Simulation summary

r2SCAN+rVV10 gives the etch step (*O)3Si(CH3) + HCl(g) → (*O)3SiCl + CH4(g) (HCl replacing CH3) on a-SiO₂ (4.1 Si-CH₃/nm²) (at the Si that starts bonded to O at 1.61, O at 1.64, O at 1.66 and C at 1.84 Å, whose 1.84 Å bond breaks, 1.45 nm² cell) (remark: may include the release of crowding strain; one patch of a glass that a learned potential made; one site of one small amorphous model) a vacuum-referenced energy of the slab's highest occupied state after reaction and desorption of any volatile product of -7.39 eV, a vacuum-aligned lowest unoccupied level of the product slab, free of gaseous products of -1.39 eV and an outward dipole difference per cell, μ_final − μ_initial, between the surfaces after and before the step, with any gaseous product desorbed of -0.23 e Å.

r2SCAN+rVV10 predicts that initially clean Si(100)-p(2×2) with buckled dimers after adsorption of 3.4 Cl atoms per nm² (1.18 nm² cell) (remark: this method missed its lab check on level shifts) has a valence band edge of the slab, referenced to the vacuum level of -5.88 eV and a conduction band edge position of the slab vs. vacuum of -5.07 eV.

r2SCAN+rVV10 gives the reaction O-H* + SiMe3(NMe2) → O-SiMe3* + HNMe2 (first ligand exchange) on hydroxylated monoclinic HfO2(-111), with 2.3 terminal OH, 2.3 bridging OH and 2.3 H2O per nm² (1.31 nm² cell) a vacuum-referenced highest occupied level of the reacted slab once any volatile product has desorbed of -6.30 eV, a lowest unoccupied energy level of the product slab with respect to vacuum, without any gaseous by-product of -1.52 eV and a μ_after − μ_before for the surface in this step (per cell, outward component, without any gaseous product) of 0.18 e Å.

r2SCAN+rVV10 predicts that an inhibitor layer of benzaldehyde (bound by benzaldehyde + H* → C7H7O*) on amorphous Si₃N₄ with 4.3 NH₂ and 4.3 NH per 100 Å² of surface (1.16 nm² cell, 0.9 molecules per nm²) (remark: one patch of a glass that a learned potential made; the slab has a lower form; this layer may not form) has an energy of the highest occupied electronic state of the slab with respect to the vacuum level of -5.12 eV and an E_LUMO of the slab relative to E_vac of -1.31 eV.

r2SCAN+rVV10 gives the etch step (*Ge)(*GeH)(*Si)Si(OH) + HF(g) + H2O(g) → (*Ge)(*GeH)SiF(OH) + *SiH + H2O(g) (HF breaking the Si-Si back bond, with H2O as the proton's relay) on OH/H-terminated Si₀.₅Ge₀.₅(100) (OH on Si and H on Ge in each dimer, alternating sides of the row) (at the Si that starts bonded to O at 1.66, Si at 2.36, Ge at 2.40 and Ge at 2.47 Å, whose 2.36 Å bond breaks, 1.22 nm² cell) (remark: its k-points omit Γ, so the gap may be too wide; one random arrangement of the alloy) a slab valence band maximum (VBM) including surface states, relative to vacuum, before reaction of -4.73 eV and a pre-reaction lowest unoccupied energy level of the slab with respect to vacuum of -3.24 eV.